Calculated properties

| crystal | symmetry | case | theory | shortest Ga-N distance (among the unstrained crystal's neighbours, at the highest stress) [Å] | longest Ga-N distance (among the unstrained crystal's neighbours, at the highest stress) [Å] | shortest Si-N distance (among the unstrained crystal's neighbours, at the highest stress) [Å] | longest Si-N distance (among the unstrained crystal's neighbours, at the highest stress) [Å] |
|---|---|---|---|---|---|---|---|
| GaN | P63mc | ordered alloy with Si on 1 of 8 Ga sites, wurtzite structure, neutral Ga7SiN8 cell of symmetry P3m1, in tension along [0001], other stresses relaxed | r²SCAN | 1.93 | 2.44 | 1.78 | 1.86 |